Within DFT (r2SCAN), V_Cu⁰ in intermetallic Co₂Ni₃Cu in P-3m1 (36 atoms per supercell) is found to have a density of states within about 0.4 eV of the Fermi level of 0.955 states/eV per atom, a spin polarisation near the Fermi level of -70.35 %, a net spin moment of the cell of 34.2 μB and a largest spin moment on one atom of 2.015 μB.
cesium rubidium magnesium bromide (CsRb₂MgBr₅) in Immm was studied in DFT (PBEsol), where its bulk modulus equals 16 GPa.
intermetallic Mg₂Sc₂Ag₃ (0001) in R-3m (7.1 Å slab) was studied in DFT (r2SCAN), where its density of states within about 0.2 eV of the Fermi level equals 0.694 states/eV per atom.
ordered Pt₃Al₀.₅In₀.₅ in Fm-3m was studied in DFT (r2SCAN), where its volume equals 15.5 Å³/atom.
Within DFT (PBEsol), AlGa₂BAs₄ (11-20) in R3m (9.6 Å slab) is found to have an electron affinity of 4.43 eV.
intermetallic FeNi₅ (010) in Cmmm (10.4 Å slab) was studied in DFT (r2SCAN) (remark: doubtful: it includes the strain energy of another functional's geometry), where its surface energy equals 2.47 J/m2.
Within PET-OMat-S (machine-learned potential), ordered V₆Mo₀.₅W₀.₅ in P-1 is found to have a bulk modulus of 179 GPa.
Within r²SCAN+rVV10, a sheet of manganese palladium oxide (MnPdO₄) is found to have an electron affinity of 6.59 eV.
Within PET-OMAD-S (machine-learned potential), HgCu₂SiS₄ in I-42m is found to have a bulk modulus of 81 GPa.
Co5Se8 in F-43m was studied in SevenNet-l3i5 (machine-learned potential), where its bulk modulus equals 51 GPa.
Within DFT (r2SCAN), Nb_W in calcium iron tungsten oxide (Ca₂FeWO₆) in R3 (substituted fraction x = 1/4) is found to have a lattice constant a of 5.518 Å, a lattice constant c of 13.42 Å, a mean distance from the doped site to its 6 nearest neighbours of 1.988 Å and a change in volume per atom of 0.969 %.
Within DFT (PBEsol), the (0001) surface of Ba3RhC3N3 in P63/m (11.5 Å film) is found to have a work function of 2.07 eV.
Within MACE-MPA-0 (machine-learned potential), K_Mo in alpha-molybdenum ditelluride (substituted fraction x = 1/8) (remark: doubtful: it includes the strain energy of another functional's geometry) is found to have a substitution energy of 2.93 eV.
Within MS-B86bl, the (100) surface plane of lead dioxide (PbO₂) in Pnma (8.1 Å slab) is found to have an ionization energy of 6.82 eV.
Mg₂HgS₂Se in Cm was studied in WC, where its mean electron mass equals 0.12 m_e.
Ba_Rb in rubidium hexaiodopalladate (Rb₂PdI₆) in Fm-3m (substituted fraction x = 1/8) was studied in r²SCAN+rVV10 (remark: doubtful), where its substitution energy equals -2.85 eV.
A sheet of BiIn2Sb3Te9 in Cm (1 layer) was studied in vdW-DF-C09 (remark: doubtful: it includes the strain energy of another functional's geometry), where its energy of formation equals -0.10 eV/atom.
Within DFT (PBEsol), V_Ge⁰ in calcium gallium germanide (Ca₃Ga₂Ge₂) in Immm (35 atoms per supercell) is found to have a density of states within about 0.4 eV of the Fermi level of 0.388 states/eV per atom.
Bi_Pd in intermetallic TaPd in P4/nmm (substituted fraction x = 1/16) was studied in DFT (r2SCAN), where its lattice constant a equals 3.314 Å, its lattice constant c equals 6.088 Å, its mean distance from the doped site to its 14 nearest neighbours equals 3.040 Å and its change in volume per atom equals 1.979 %.
ordered Ga₀.₂Al₀.₈P₀.₂Sb₀.₈ (100) in Imm2 (4.3 Å slab) was studied in DFT (r2SCAN), where its surface energy equals 0.53 J/m2.
Within DFT (PBEsol), V_Cu⁰ in strontium copper fluoride (Sr₂CuF₆) in Cmce (36 atoms per supercell) (remark: doubtful: the moment doesn't fit the electron count, so bands are partly filled on this k-mesh) is found to have a theoretical widest gap near the Fermi level of 4.316 eV and a theoretical gap between filled and empty levels of 0.000 eV.
The (100) surface of Ba2Y2Ge2O in I4/mmm (9.3 Å film) was studied in DFT (PBEsol), where its work function equals 2.24 eV.
Within rVV10, a (11-20) film of ordered Mg₀.₅Hg₀.₅I (ca. 8 Å thick, in the ordered crystal's own setting) is found to have an electron affinity of 3.31 eV.
Within r²SCAN+D3(BJ)-ATM, a neutral Pd-on-Se antisite in Pd8Zn2Se in P4/mmm (44-atom cell) is found to have a density of states within about 0.4 eV of the Fermi level of 0.733 states/eV per atom.
Within DD-RSH-CAM, sodium neptunium oxide (Na₅NpO₆) in C2/m is found to have a theoretical widest gap near the Fermi level of 5.619 eV and a theoretical gap between filled and empty levels of 5.619 eV.
Al_Fe (site 2 of 3) in intermetallic FeGa in R-3m (substituted fraction x = 1/13) was studied in hybrid DFT (HSE06), where its density of states within about 0.4 eV of the Fermi level equals 0.282 states/eV per atom, its spin polarisation near the Fermi level equals -29.52 %, its net spin moment of the cell equals 27.38 μB and its largest spin moment on one atom equals 2.849 μB.
Within DFT (PBEsol), Cd_Ag in potassium tetrafluoroargentate(III) (KAgF₄) in I4/mcm (substituted fraction x = 1/4) is found to have a theoretical widest gap near the Fermi level of 3.402 eV and a theoretical gap between filled and empty levels of 0.431 eV.
Within DFT (r2SCAN), Zr_Co⁰ in zirconium cobalt boride (Zr₂Co₆B) in Fm-3m (36 atoms per supercell) is found to have a density of states within about 0.4 eV of the Fermi level of 0.455 states/eV per atom, a spin polarisation near the Fermi level of -25.44 %, a net spin moment of the cell of 11.51 μB and a largest spin moment on one atom of 1.054 μB.
P_N (next to 6 Ta) in NbTa₂CN₂ in P3m1 (substituted fraction x = 1/8) was studied in MACE-MPA-0 (machine-learned potential), where its substitution energy equals 2.22 eV.
The (100) surface of Cd2Zn3SSe4 in C2 (18.2 Å film) was studied in DFT (PBEsol), where its surface energy equals 0.72 J/m2.
Within MS2, ordered Sr₀.₅Ca₀.₅Mg₂Al₂N₄ in P1 is found to have a theoretical band gap of 2.65 eV.
Within DFT (r2SCAN), P_S (4-fold site) in palladium sulfide (Pd₃S₈) in R-3 (substituted fraction x = 1/24) is found to have a substitution energy of -0.38 eV.